First-principles data

orthorhombic copper scandium zirconium sulfide (CuScZrS₄) in No. 74 by r²SCAN -> net magnetic moment μ 0.00 μB per atom
ZrTaV2Se6 in P21/m by r2SCAN+rVV10 (remark: the magnetic order is undecided) -> net magnetic moment μ 0.34 μB per atom
Ti3MoN5 in P21 by r²SCAN -> net magnetic moment μ 0.00 μB per atom
FeSi-type PtGa by r²SCAN -> net magnetic moment μ 0.00 μB per atom